First-principles data

elementary step CCCHCHCO* + * → CCHCHCC* + O* on Ir(100) by rev-vdW-DF2 (remark: this method missed its lab check) → energy barrier for the surface reaction from the adsorbed initial state 0.80 eV
scission of surface-bound RhCl(CO)2 into surface-bound RhCl(CO) and CO on Rh(111) predosed with Zn to 15.9 atoms/nm², 1.01 nm² of surface per periodic cell by RPBE//rev-vdW-DF2 (remark: it may split as it lands) → energy barrier for the surface reaction from the adsorbed initial state 1.05 eV
reaction MoCp2Cl2* → MoCp2Cl* + Cl* on Mo(110) precovered with 14.3 Zn per nm², 1.75 nm² of surface per periodic cell by optB88-vdW//rev-vdW-DF2 (remark: the same calculation in rev-vdW-DF2 missed its lab check on clean surfaces' barriers) → energy barrier for the surface reaction from the adsorbed initial state 0.13 eV, transition-state energy relative to the gas-phase reactant -1.24 eV
1-dimethylamino-2-propoxide ligand loss from AlH2(dmap)* on Al-terminated Ni2Al3(10-11), leaving AlH2* and dmap* on the surface, dmap: 1-dimethylamino-2-propoxide by r2SCAN+rVV10//rev-vdW-DF2 (remark: the same calculation in rev-vdW-DF2 missed its lab check; the surface itself rearranges; the barrier may be too low, as DFT didn't follow the whole path; DFT didn't follow the whole path) → energy barrier for the surface reaction from the adsorbed initial state 1.66 eV, transition-state energy relative to the gas-phase reactant -1.25 eV
the reaction MoOI4* → MoOI3* + I* on Mo/Si-terminated tetragonal MoSi2(110) by rev-vdW-DF2 (remark: this method missed its lab check) → energy barrier for the surface reaction from the adsorbed initial state 0.18 eV, transition-state energy relative to the gas-phase reactant -6.35 eV
elementary step SiHBr2* + * → SiBr2* + H* on W(110) by optB88-vdW//rev-vdW-DF2 (remark: the same calculation in rev-vdW-DF2 missed its lab check; a reactant or product has no intact minimum; further bonds break past the saddle) → energy barrier for the surface reaction from the adsorbed initial state 0.13 eV
reaction Ti(C6H6)2* → Ti(C6H6)* + C6H6* on Si-terminated C54-TiSi2(111) precovered with 5.5 I per nm², 1.82 nm² of surface per periodic cell by r2SCAN+rVV10//rev-vdW-DF2 (remark: the same calculation in rev-vdW-DF2 missed its lab check on clean surfaces' barriers; DFT didn't follow the whole path) → energy barrier for the surface reaction from the adsorbed initial state 0.29 eV, transition-state energy relative to the gas-phase reactant -1.22 eV
H2(ads) → 2 H(ads) on Ru(0001) with 6.9 preadsorbed Cl atoms per nm², 1.02 nm² of surface per periodic cell by optB88-vdW//rev-vdW-DF2 (remark: the same calculation in rev-vdW-DF2 missed its lab check on clean surfaces' barriers) → energy barrier for the surface reaction from the adsorbed initial state 0.25 eV, reverse barrier referenced to the products adsorbed separately 0.63 eV
AlBrI2(ads) → AlBrI(ads) + I(ads) on Al-terminated D023-ZrAl3(110) by optB88-vdW//rev-vdW-DF2 (remark: the same calculation in rev-vdW-DF2 missed its lab check; the saddle is mainly another motion than the bond's breaking) → energy barrier for the surface reaction from the adsorbed initial state 0.02 eV, transition-state energy relative to the gas-phase reactant -2.50 eV
decomposition of chemisorbed or physisorbed Hf(NH)F2 to surface-bound HfNF2 and H on Hf/N-terminated HfN(100) by RPBE//rev-vdW-DF2 (remark: the barrier may be too low, as DFT didn't follow the whole path) → energy barrier for the surface reaction from the adsorbed initial state 1.31 eV
CHNH* dissociating to CNH* + H* on Al/Cu-terminated θ-CuAl2(101) by r2SCAN+rVV10//rev-vdW-DF2 (remark: the same calculation in rev-vdW-DF2 missed its lab check) → energy barrier for the surface reaction from the adsorbed initial state 1.64 eV
OH* dissociation to H* and O* on the Al-terminated NiAl(100) surface by r2SCAN+rVV10//rev-vdW-DF2 (remark: the same calculation in rev-vdW-DF2 missed its lab check) → energy barrier for the surface reaction from the adsorbed initial state 0.86 eV